Computed values

Compound	System	Functional	Bader charge on the reacting Co atom in the transition state [e]	Bader charge on the reacting Mo atom in the transition state [e]	Bader charge on the reacting Cl atom in the transition state [e]
uncovered Co(0001) surface	reaction MoO2Cl* → MoO2* + Cl* (further dissociation; following MoO2Cl2 → MoO2Cl* + Cl*; the grafted Mo is bonded to four Co of the surface), 0.84 nm² cell	r2SCAN+rVV10	0.16	1.61	-0.58